{"formula": "monoclinic Ba4AsSe2Br", "sg": "P2/m", "case": "in the Ba4AsSe2Cl lattice", "xc": "DFT-r2SCAN", "lowest optical phonon at the zone centre (negative if imaginary) [cm⁻¹]": 49.71}
{"formula": "hexagonal PtPd", "sg": "P63/mmc", "case": "in the PtAu lattice", "xc": "DFT-r2SCAN", "resistivity from phonons at 300 K (in the basal plane) [μΩ cm]": 19.34, "resistivity from phonons at 300 K (along c) [μΩ cm]": 48.82, "electron-phonon coupling constant λ": 0.710, "electrons' mean free path at 300 K [nm]": 2.986}